Calculated properties

harmonic transition-state theory on RPBE//rev-vdW-DF2 predicts that Al(CH2CHCH2)I2(a) → AlI2(a) + CH2CHCH2(a) at the Al-terminated NiAl(100) surface has a log10 k_fwd (s⁻¹) at 200 °C of 9.1, a log10 k_fwd (s⁻¹) at 300 °C of 9.7, a log10 k_fwd (s⁻¹) at 400 °C of 10.1 and a log10 of the reactive uptake coefficient per gas-surface collision at T = 300 °C of 0.0.
harmonic transition-state theory on rev-vdW-DF2 gives cyclo[C(CH3)(O)CHCCCH]* → CH3C(O)CHCCCH* on Rh(100) (remark: this method missed its lab check on barriers) a log10 k_fwd (s⁻¹) at 200 °C of 2.7, a log10 k_fwd (s⁻¹) at 300 °C of 4.7, a log10 k_fwd (s⁻¹) at 400 °C of 6.1 and a log10(k_rev/s⁻¹) at 300 °C of -3.0.
harmonic transition-state theory on RPBE//rev-vdW-DF2 predicts that the reaction Ru(dmbd)(CO)3* + O* → Ru(CH3C(CH)C(CH2)CH3)(CO)3* + OH* on Ru(10-15) (dmbd: 2,3-dimethylbutadiene) (remark: the barrier may be far too high, as the path may not begin at the reactant's lowest pose) has a lg(kf/s⁻¹) at 200 °C, site-normalised, unit coverages of -3.3, a lg(kf/s⁻¹) at 300 °C, site-normalised, unit coverages of -0.4, a lg(kf/s⁻¹) at 400 °C, site-normalised, unit coverages of 1.7 and a lg(k_rev/s⁻¹) at 300 °C, site-normalised, unit coverages of -7.0.
harmonic transition-state theory on r2SCAN+rVV10//rev-vdW-DF2 predicts that the reaction Si3H8* → SiH3SiH2* + SiH3* on Si-terminated NbSi2(10-12) precovered with 7.8 CH3 per nm² (1.53 nm² cell) (remark: the same calculation in rev-vdW-DF2 missed its lab check on clean surfaces' barriers; the surface itself rearranges; it may split as it lands; the saddle has no imaginary mode on a rigid slab; the layer rearranges into a higher form than its reference, and a lower one may exist; may include a further rebuilding of the surface; further bonds break past the saddle) has a log10 k_fwd (s⁻¹) at 200 °C of -2.0, a log10 k_fwd (s⁻¹) at 300 °C of 0.1 and a log10 k_fwd (s⁻¹) at 400 °C of 1.5.
harmonic transition-state theory on rev-vdW-DF2 gives the MoOBr2–O bond-breaking step MoO2Br2* → MoOBr2* + O* on Si-terminated t-MoSi2(112) with 6.5 CH3 nm⁻² preadsorbed (1.24 nm² surface supercell) (remark: this method missed its lab check on clean surfaces' barriers; the surface itself rearranges; the layer rearranges into a higher form than its reference, and a lower one may exist; it may split as it lands; the layer has a lower arrangement that the search missed; the saddle has no imaginary mode on a rigid slab; may include a further rebuilding of the surface; may be too fast, as any rise to the separated fragments isn't counted) a log10 k_fwd (s⁻¹) at 200 °C of 8.9, a log10 k_fwd (s⁻¹) at 300 °C of 9.5 and a log10 k_fwd (s⁻¹) at 400 °C of 10.0.
harmonic transition-state theory on r2SCAN+rVV10//rev-vdW-DF2 gives the reaction Si2H6* → 2 SiH3* on Si-terminated PtSi(011) (axes b < a < c) precovered with 5.1 F per nm² (1.58 nm² cell) (remark: the same calculation in rev-vdW-DF2 missed its lab check on clean surfaces' barriers; it may split as it lands; only an estimate, as no saddle converged) a log10 k_fwd (s⁻¹) at 200 °C of -9.1, a log10 k_fwd (s⁻¹) at 300 °C of -5.3 and a log10 k_fwd (s⁻¹) at 400 °C of -2.6.
harmonic transition-state theory on r2SCAN+rVV10//rev-vdW-DF2 predicts that the splitting of surface-bound AlH2(N(CH3)3) into surface-bound AlH2 and N(CH3)3 fragments on the Al-terminated (10-11) face of Ni2Al3 (remark: the same calculation in rev-vdW-DF2 missed its lab check on barriers; only an estimate, as no saddle converged) has a log10 k_fwd (s⁻¹) at 200 °C of 5.2, a log10 k_fwd (s⁻¹) at 300 °C of 6.8, a log10 k_fwd (s⁻¹) at 400 °C of 7.9 and a lg(k_rev/s⁻¹) at 300 °C, site-normalised, unit coverages of 6.6.
harmonic transition-state theory on r2SCAN+rVV10//rev-vdW-DF2 predicts that the reaction cyclo[CH(O)CHCHCHCH]* → CHCHCHCHCHO* on Pt(111) (remark: the same calculation in rev-vdW-DF2 missed its lab check on barriers) has a log10 k_fwd (s⁻¹) at 200 °C of 4.3, a log10 k_fwd (s⁻¹) at 300 °C of 6.0, a log10 k_fwd (s⁻¹) at 400 °C of 7.1 and a log10(k_rev/s⁻¹) at 300 °C of 3.0.
harmonic transition-state theory on r2SCAN+rVV10//rev-vdW-DF2 gives the reaction Cu(P(CH3)3)(Cp)* → Cu(Cp)* + P(CH3)3* on Al-terminated θ-CuAl2(001) precovered with 6.6 CH3 per nm² (1.83 nm² cell) (remark: the same calculation in rev-vdW-DF2 missed its lab check on clean surfaces' barriers; the surface itself rearranges; the layer rearranges into a higher form than its reference, and a lower one may exist; may be too fast, as any rise to the separated fragments isn't counted) a log10 k_fwd (s⁻¹) at 200 °C of 3.4, a log10 k_fwd (s⁻¹) at 300 °C of 4.9, a log10 k_fwd (s⁻¹) at 400 °C of 5.9 and a log10(reaction probability per collision from the gas) at 300 °C, site blocking by the layer ignored of -8.9.
harmonic transition-state theory on rev-vdW-DF2 predicts that the reaction CH2CHCH2O* → CH2CHCH2* + O* on Ni(111) (remark: this method missed its lab check on barriers) has a log10 k_fwd (s⁻¹) at 200 °C of 8.5, a log10 k_fwd (s⁻¹) at 300 °C of 9.3, a log10 k_fwd (s⁻¹) at 400 °C of 9.9 and a lg(k_rev/s⁻¹) at 300 °C, site-normalised, unit coverages of 2.4.
harmonic transition-state theory on r2SCAN+rVV10//rev-vdW-DF2 gives the reaction NH3* → NH2* + H* on Ir(111) precovered with 2.9 PF3 per nm² (1.03 nm² cell) (remark: the same calculation in rev-vdW-DF2 missed its lab check on clean surfaces' barriers) a log10 k_fwd (s⁻¹) at 200 °C of -0.5, a log10 k_fwd (s⁻¹) at 300 °C of 1.8, a log10 k_fwd (s⁻¹) at 400 °C of 3.4 and a lg(k_rev/s⁻¹) at 300 °C, site-normalised, unit coverages of 4.7.
harmonic transition-state theory on optB88-vdW//rev-vdW-DF2 predicts that the reaction AlFI3* → AlI3* + F* on Al-terminated D023-ZrAl3(110) (remark: the same calculation in rev-vdW-DF2 missed its lab check on barriers; DFT didn't follow the whole path) has a log10 k_fwd (s⁻¹) at 200 °C of 5.2, a log10 k_fwd (s⁻¹) at 300 °C of 6.6, a log10 k_fwd (s⁻¹) at 400 °C of 7.5 and a lg(k_rev/s⁻¹) at 300 °C, site-normalised, unit coverages of 1.0.
harmonic transition-state theory on r2SCAN+rVV10//rev-vdW-DF2 gives the reaction TiCpCl3* + Si* → TiCpCl2* + SiCl* on Si-terminated TiSi(210) (axes b < c < a) (remark: the same calculation in rev-vdW-DF2 missed its lab check on barriers; the saddle is only one stage's, and another may be higher; DFT didn't follow the whole path) a lg(kf/s⁻¹) at 200 °C, site-normalised, unit coverages of 5.4, a lg(kf/s⁻¹) at 300 °C, site-normalised, unit coverages of 6.6, a lg(kf/s⁻¹) at 400 °C, site-normalised, unit coverages of 7.5 and a lg(k_rev/s⁻¹) at 300 °C, site-normalised, unit coverages of 5.3.
harmonic transition-state theory on rev-vdW-DF2 predicts that CH3N* → CH2N* + H* on η2-CuAl(001) (Al/Cu-terminated, axis convention b < c < a) (remark: this method missed its lab check on barriers) has a log10 k_fwd (s⁻¹) at 200 °C of 9.6, a log10 k_fwd (s⁻¹) at 300 °C of 10.1, a log10 k_fwd (s⁻¹) at 400 °C of 10.4 and a lg(k_rev/s⁻¹) at 300 °C, site-normalised, unit coverages of 11.1.
harmonic transition-state theory on r2SCAN+rVV10//rev-vdW-DF2 gives the reaction HCOOH* + Br* → HCOO* + HBr* on Mo(321) precovered with 6.3 Br per nm² (1.11 nm² cell) (remark: the same calculation in rev-vdW-DF2 missed its lab check on clean surfaces' barriers; the layer rearranges into a higher form than its reference, and a lower one may exist) a lg(kf/s⁻¹) at 200 °C, site-normalised, unit coverages of 0.8, a lg(kf/s⁻¹) at 300 °C, site-normalised, unit coverages of 3.0, a lg(kf/s⁻¹) at 400 °C, site-normalised, unit coverages of 4.6 and a lg(k_rev/s⁻¹) at 300 °C, site-normalised, unit coverages of 10.8.
harmonic transition-state theory on optB88-vdW//rev-vdW-DF2 predicts that the reaction Co(cyclo[CCHCHCHCH])(CO)2* → Co(CO)2* + cyclo[CCHCHCHCH]* on Co/Si-terminated CoSi2(110) (remark: the same calculation in rev-vdW-DF2 missed its lab check on barriers) has a log10 k_fwd (s⁻¹) at 200 °C of 6.4, a log10 k_fwd (s⁻¹) at 300 °C of 7.8, a log10 k_fwd (s⁻¹) at 400 °C of 8.8 and a lg(k_rev/s⁻¹) at 300 °C, site-normalised, unit coverages of 8.4.
harmonic transition-state theory on RPBE//rev-vdW-DF2 gives the reaction Ta(CH3)3Cl* → Ta(CH3)2Cl* + CH3* on Al-terminated Al3Ta(110) precovered with 2.9 C2H5 per nm² (1.4 nm² cell) (remark: the saddle has no imaginary mode on a rigid slab) a log10 k_fwd (s⁻¹) at 200 °C of 4.7, a log10 k_fwd (s⁻¹) at 300 °C of 6.3, a log10 k_fwd (s⁻¹) at 400 °C of 7.4 and a lg(k_rev/s⁻¹) at 300 °C, site-normalised, unit coverages of 3.6.
harmonic transition-state theory on rev-vdW-DF2 predicts that the reaction Si3H8* → SiH3SiH2SiH2* + H* on Co/Si-terminated CoSi(100) precovered with 2.6 acac per nm² (1.56 nm² cell, acac: acetylacetonate) (remark: this method missed its lab check on clean surfaces' barriers; an adsorbate has partly split; it may split as it lands) has a log10 k_fwd (s⁻¹) at 200 °C of 7.6, a log10 k_fwd (s⁻¹) at 300 °C of 8.7 and a log10 k_fwd (s⁻¹) at 400 °C of 9.4.
harmonic transition-state theory on optB88-vdW//rev-vdW-DF2 predicts that dissociation of adsorbed SiH2Cl2 into SiH2Cl* and Cl* on the Ru/Si-terminated (110) surface of CsCl-type RuSi at an extra Si precoverage of 14.4 nm⁻² (0.97 nm² surface supercell) (remark: the same calculation in rev-vdW-DF2 missed its lab check on clean surfaces' barriers) has a log10 k_fwd (s⁻¹) at 200 °C of 1.6, a log10 k_fwd (s⁻¹) at 300 °C of 3.4, a log10 k_fwd (s⁻¹) at 400 °C of 4.7 and a log10 of the reactive uptake coefficient per gas-surface collision at T = 300 °C of -8.5.
harmonic transition-state theory on RPBE//rev-vdW-DF2 predicts that AlCl3* → AlCl2* + Cl* on Al/Sc-terminated Al3Sc(111) with 2.5 Me-amd per nm² (2.03 nm² cell, Me-amd: N,N'-dimethylacetamidinate) (remark: the layer rearranges into a higher form than its reference, and a lower one may exist; the saddle has no imaginary mode on a rigid slab; may be too fast, as any rise to the separated fragments isn't counted; the reactant is unbound in this method, so this means little) has a log10 k_fwd (s⁻¹) at 200 °C of 13.0, a log10 k_fwd (s⁻¹) at 300 °C of 13.1 and a log10 k_fwd (s⁻¹) at 400 °C of 13.1.
harmonic transition-state theory on optB88-vdW//rev-vdW-DF2 gives the reaction Ti(CH3CH(CH2)O)* → Ti* + CH3CH(CH2)O* on Si/Ti-terminated C54-TiSi2(131) (axes a < b < c) (remark: the same calculation in rev-vdW-DF2 missed its lab check on barriers) a log10 k_fwd (s⁻¹) at 200 °C of 2.5, a log10 k_fwd (s⁻¹) at 300 °C of 4.2, a log10 k_fwd (s⁻¹) at 400 °C of 5.4 and a lg(k_rev/s⁻¹) at 300 °C, site-normalised, unit coverages of 9.5.
harmonic transition-state theory on rev-vdW-DF2 gives the surface reaction CH3C(C)CH2_ads → CH3C(C)CH_ads + H_ads on RuAl(110), Al/Ru termination (remark: this method missed its lab check on barriers) a log10 k_fwd (s⁻¹) at 200 °C of 7.7, a log10 k_fwd (s⁻¹) at 300 °C of 8.6, a log10 k_fwd (s⁻¹) at 400 °C of 9.2 and a lg(k_rev/s⁻¹) at 300 °C, site-normalised, unit coverages of 7.4.
harmonic transition-state theory on rev-vdW-DF2 gives the reaction HfH(cyclo[CCHCHCHCH])(NH)Cl* → HfH(NH)Cl* + cyclo[CCHCHCHCH]* on Hf/N-terminated HfN(100) (remark: this method missed its lab check on barriers; the saddle has no imaginary mode on a rigid slab; an earlier saddle may be higher) a log10 k_fwd (s⁻¹) at 200 °C of 1.4, a log10 k_fwd (s⁻¹) at 300 °C of 3.4, a log10 k_fwd (s⁻¹) at 400 °C of 4.8 and a lg(k_rev/s⁻¹) at 300 °C, site-normalised, unit coverages of 12.1.
harmonic transition-state theory on rev-vdW-DF2 predicts that the Al(CH3)2Cl* → Al(CH3)Cl* + CH3* step on a mixed Al/Ir-terminated IrAl(110) slab carrying 2.9 co-adsorbed CH2CHCH2 per nm² (1.02 nm² surface supercell) (remark: this method missed its lab check on clean surfaces' barriers; no saddle, and the path may rise further; may be too fast, as any rise to the separated fragments isn't counted) has a log10 k_fwd (s⁻¹) at 200 °C of 8.7, a log10 k_fwd (s⁻¹) at 300 °C of 9.3, a log10 k_fwd (s⁻¹) at 400 °C of 9.8 and a log10(reaction probability per collision from the gas) at 300 °C, site blocking by the layer ignored of 0.0.
harmonic transition-state theory on r2SCAN+rVV10//rev-vdW-DF2 gives CH3CH(CH3)NH2* → CH3CH(CH3)NH* + H* on the Ni/Si-terminated NiSi(010) surface (lattice parameters b < a < c) (remark: the same calculation in rev-vdW-DF2 missed its lab check on barriers) a log10 k_fwd (s⁻¹) at 200 °C of 7.2, a log10 k_fwd (s⁻¹) at 300 °C of 8.2, a log10 k_fwd (s⁻¹) at 400 °C of 8.9, a lg(k_rev/s⁻¹) at 300 °C, site-normalised, unit coverages of 4.0 and a log10 of the reactive uptake coefficient per gas-surface collision at T = 300 °C of 0.0.
harmonic transition-state theory on optB88-vdW//rev-vdW-DF2 predicts that the reaction NiCp(NO)* → Ni(cyclo[CCHCHCHCH])(NO)* + H* on Ni-terminated δ-Ni2Si(100) (axes b < a < c) (remark: the same calculation in rev-vdW-DF2 missed its lab check on barriers; an adsorbate's ring lies on the surface, and has nearly left its metal) has a log10 k_fwd (s⁻¹) at 200 °C of 2.6, a log10 k_fwd (s⁻¹) at 300 °C of 4.5, a log10 k_fwd (s⁻¹) at 400 °C of 5.9 and a lg(k_rev/s⁻¹) at 300 °C, site-normalised, unit coverages of 10.3.
harmonic transition-state theory on optB88-vdW//rev-vdW-DF2 gives the reaction TiF4* + H* → TiF3* + HF* on Si/Ti-terminated Ti5Si3(0001) (remark: the same calculation in rev-vdW-DF2 missed its lab check on barriers; the program warned about an electronic state) a lg(kf/s⁻¹) at 200 °C, site-normalised, unit coverages of -17.7, a lg(kf/s⁻¹) at 300 °C, site-normalised, unit coverages of -12.3, a lg(kf/s⁻¹) at 400 °C, site-normalised, unit coverages of -8.5 and a lg(k_rev/s⁻¹) at 300 °C, site-normalised, unit coverages of 7.1.
harmonic transition-state theory on rev-vdW-DF2 gives Ti(CH3)Cl3(a) + Al(a) → Ti(CH3)Cl2(a) + AlCl(a) on Al3Ti(110) (Al-terminated) (remark: this method missed its lab check on barriers) a lg(kf/s⁻¹) at 200 °C, site-normalised, unit coverages of 5.7, a lg(kf/s⁻¹) at 300 °C, site-normalised, unit coverages of 7.0, a lg(kf/s⁻¹) at 400 °C, site-normalised, unit coverages of 8.0 and a lg(k_rev/s⁻¹) at 300 °C, site-normalised, unit coverages of 7.0.
harmonic transition-state theory on rev-vdW-DF2 predicts that the reaction Ir(C2H4)2(Cp)* → Ir(cyclo[CCHCHCHCH])(C2H4)2* + H* on Si-terminated IrSi(011) (axes b < a < c) (remark: this method missed its lab check on barriers; the barrier may be far too high, as the path may not begin at the reactant's lowest pose) has a log10 k_fwd (s⁻¹) at 200 °C of 2.1, a log10 k_fwd (s⁻¹) at 300 °C of 4.2, a log10 k_fwd (s⁻¹) at 400 °C of 5.7 and a log10 of the reactive uptake coefficient per gas-surface collision at T = 300 °C of -0.5.
harmonic transition-state theory on RPBE//rev-vdW-DF2 gives the reaction AlH(CH3)2* → AlH(CH3)* + CH3* on Al-terminated γ-TiAl(110) precovered with 8.8 Cl per nm² (1.37 nm² surface supercell) (remark: the surface itself rearranges; the layer rearranges into a lower form than its reference; it may split as it lands; the layer has a lower arrangement that the search missed; counts from the reactant's rearranged layer; the top may be too high, as its layer is in a higher form than the reactant's; the search may have missed a lower arrangement of the layer; may include a further rebuilding of the surface; the layer is metastable) a log10 k_fwd (s⁻¹) at 200 °C of -2.0, a log10 k_fwd (s⁻¹) at 300 °C of 0.3 and a log10 k_fwd (s⁻¹) at 400 °C of 1.9.
harmonic transition-state theory on rev-vdW-DF2 predicts that the reaction Ta((CH3)3CN)(N(CH3)2)2(NH2)* → Ta((CH3)3CN)(N(CH3)2)2(NH)* + H* on N-terminated ε-TaN(10-11) (remark: this method missed its lab check on barriers) has a log10 k_fwd (s⁻¹) at 200 °C of 3.5, a log10 k_fwd (s⁻¹) at 300 °C of 5.2 and a log10 k_fwd (s⁻¹) at 400 °C of 6.4.
harmonic transition-state theory on r2SCAN+rVV10//rev-vdW-DF2 gives MoOCl(a) → MoO(a) + Cl(a) on Si-terminated Mo3Si(110) predosed to a coverage of 11.8 O atoms/nm² (1.35 nm² surface supercell) (remark: the same calculation in rev-vdW-DF2 missed its lab check on clean surfaces' barriers; the surface itself rearranges; the layer rearranges into a higher form than its reference, and a lower one may exist; the layer has a lower arrangement that the search missed; the barrier may be too high, as the path starts above the reactants' lowest state) a log10 k_fwd (s⁻¹) at 200 °C of -6.3, a log10 k_fwd (s⁻¹) at 300 °C of -3.1 and a log10 k_fwd (s⁻¹) at 400 °C of -0.8.